crystal, system, method, remark, kt2 (electromechanical coupling) [%]
wurtzite Al₀.₇₅Sc₀.₂₅N doped with 4.17% Y on the cation sites, "stress-free, Al₃₄Sc₁₂Y₂N₄₈ SQS supercell, one configuration", HSE, the same calculation in r2SCAN+rVV10 missed its lab check, 16.5
wurtzite AlN doped with 16.7% Er on the cation sites, "stress-free, Al₄₀Er₈N₄₈ SQS supercell, one configuration", DFT-LDA, the same calculation in r2SCAN+rVV10 missed its lab check, 12.0
wurtzite AlN doped with 41.7% Sc on the cation sites, "(0001)-oriented film at 0% biaxial strain, single Al₂₈Sc₂₀N₄₈ special quasirandom structure", r²SCAN, the same calculation in r2SCAN+rVV10 missed its lab check; functionals disagree widely, 25.2
wurtzite GaN doped with 33.3% La on the cation sites, "(0001)-oriented film at -1% biaxial strain, single Ga₃₂La₁₆N₄₈ special quasirandom structure", DFT-LDA, not checked against measurements, 1.1
wurtzite AlN doped with 25% Lu on the cation sites, "stress-free, Al₃₆Lu₁₂N₄₈ SQS supercell, one configuration", r²SCAN, the same calculation in r2SCAN+rVV10 missed its lab check, 12.4
wurtzite AlN with Dy on 16.7% of the cation sites, "stress-free, one quasi-random Al40Dy8N48 cell", GGA-PBEsol, the same calculation in r2SCAN+rVV10 missed its lab check, 10.3
wurtzite Al₀.₇₅Sc₀.₂₅N doped with 16.7% Y on the cation sites, "(0001)-oriented film at 0% biaxial strain, single Al₂₈Sc₁₂Y₈N₄₈ special quasirandom structure", DFT-LDA, the same calculation in r2SCAN+rVV10 missed its lab check, 25.5
wurtzite AlN doped with 16.7% Sc on the cation sites, "(0001)-oriented film at +1% biaxial strain, single Al₄₀Sc₈N₄₈ special quasirandom structure", r2SCAN+rVV10, this method missed its lab check, 16.6